Cr2Pd3Ir3 (Fmmm) / PET-OMat-S (machine-learned potential) / bulk elastic modulus 215 GPa
HgSn3TeSe3 (Amm2) / GGA-PBEsol / density of states within about 0.2 eV of the Fermi energy 0.263 states/eV per atom